Computed values

The (001) surface of YNi4Sn6 (I-42m) (13.9 Å film) was studied in r²SCAN+rVV10, where its surface formation energy equals 0.75 J/m². Within HSE, the (100) face of TiRuO3 (P21/m) (10.4 Å thick layer) is found to have a surface formation energy of 1.80 J/m². The (100) face of strontium selenite (P21/m) (12.6 Å thick layer) was studied in MACE-MPA-0 (machine-learned potential), where its surface formation energy equals 0.62 J/m². The (001) surface of HfW2TiO8 (Immm) (3.4 Å film) was studied in PET-OMat-S (machine-learned potential), where its surface formation energy equals 1.25 J/m². The (010) surface of SiGeO4 (Cmmm) (12.3 Å film) was studied in rigid-ion Morse (force field), where its surface formation energy equals 1.85 J/m². Within rev-vdW-DF2, the (010) surface of Ge6TeSe5 (Cm) (11.9 Å film) (remark: doubtful: it includes the strain energy of another functional's geometry) is found to have a surface formation energy of 0.50 J/m². The (001) face of ordered Ga0.5Al0.5Cl2 (P21/c) (14.1 Å thick layer) was studied in HSE (remark: doubtful: it includes the strain energy of another functional's geometry), where its surface formation energy equals 0.01 J/m². Within PET-OMat-S (machine-learned potential), the (11-20) face of Cu6Al (R-3m) (5.2 Å thick layer) is found to have a surface formation energy of 1.48 J/m². Within vdW-DF, the (001) face of IrPt2B2 (C2/m) (10.8 Å thick layer) (remark: doubtful: it includes the strain energy of another functional's geometry) is found to have a surface formation energy of 1.48 J/m². Within r²SCAN, the (10-10) face of Ca3MnGa3Ge2 (P-62m) (12.0 Å thick layer) is found to have a surface formation energy of 1.00 J/m². Within r²SCAN, the (110) face of Zr2CrZn (P4/mmm) (9.2 Å thick layer) (remark: doubtful: the reference from which the result counts may be unsound) is found to have a surface formation energy of 1.34 J/m². Within PET-OMAD-S (machine-learned potential), the (100) face of Nb2In5 (P4/mbm) (5.0 Å thick layer) is found to have a surface formation energy of 1.26 J/m². Within r²SCAN, the (100) surface of Cs2ZnSnTe4 (I-42m) (13.5 Å film) is found to have a surface formation energy of 0.19 J/m². The (001) face of Pd2Te (I4/mmm) (4.1 Å thick layer) was studied in vdW-DF3-opt2, where its surface formation energy equals 1.44 J/m². Within PET-MAD-S 1.6 (machine-learned potential), the (110) face of W4Rh5Zn (P4/mmm) (3.9 Å thick layer) is found to have a surface formation energy of 2.97 J/m². The (100) surface of Ag2Cu3 (P4/mmm) (9.7 Å film) was studied in DFT-LDA (remark: doubtful: it includes the strain energy of another functional's geometry), where its surface formation energy equals 1.62 J/m². Within r²SCAN, the (100) face of HfCoGe2 (P4/nmm) (11.3 Å thick layer) is found to have a surface formation energy of 1.80 J/m². The (11-20) face of LaYNi4Sn2 (P-6m2) (10.9 Å thick layer) was studied in GGA-PBEsol, where its surface formation energy equals 1.42 J/m². The (110) surface of KTiPSe5 (C2/m) (13.5 Å film) was studied in GGA-PBEsol, where its surface formation energy equals 0.33 J/m². The (001) surface of TaPt2 (Cmcm) (11.8 Å film) was studied in HSE (remark: doubtful: it includes the strain energy of another functional's geometry), where its surface formation energy equals 2.04 J/m². Within GGA-PBEsol, the (110) face of ScIrCoIn (F-43m) (6.7 Å thick layer) is found to have a surface formation energy of 1.78 J/m². The (100) surface of SrZnSb2 (I4/mmm) (6.5 Å film) was studied in GGA-PBEsol, where its surface formation energy equals 0.71 J/m². Within HSE, the (11-20) face of SrGa5 (P6/mmm) (9.1 Å thick layer) (remark: doubtful: it includes the strain energy of another functional's geometry) is found to have a surface formation energy of 0.64 J/m². The (11-20) face of dihafnium nitride (P-3m1) (14.4 Å thick layer) was studied in optB86b-vdW (remark: doubtful: it includes the strain energy of another functional's geometry), where its surface formation energy equals 2.52 J/m².